Cs3NiF5 (space group P4/mbm) by MACE-MPA-0 (machine-learned potential) => average volume per atom 24 Å³/atom
Li2TaNbO6 (space group P4/m), at 10 GPa by DFT-PBE => CBM effective mass 0.46 m_0
Hf3Nb3Al6C10 (space group P3m1), at 10 GPa by rSCAN => average DOS within approximately ±0.4 eV of the Fermi level 0.197 states/eV per atom
CrTiNbN3 (space group P3m1) by DFT-PBEsol => computed band gap E_g 0.0 eV
GeO, 2D slab by DFT-PBEsol => average nearest-neighbor distance 2.071 Å, thickness between the outermost atoms 2.113 Å, a-axis length 3.563 Å, mean Ge-site bond distance (CN = 4) 2.071 Å
MnV2RuO6 (space group R3) by DFT-PBEsol => average volume per atom 10 Å³/atom
ZrNbN2 (space group P-6m2) by DFT-PBE => average DOS within approximately ±0.2 eV of the Fermi level 0.391 states/eV per atom, ⟨v_F⟩ 4.175 10⁵ m/s
HfZrTi2S8 (space group Cmm2) by DFT-PBE => average volume per atom 22 Å³/atom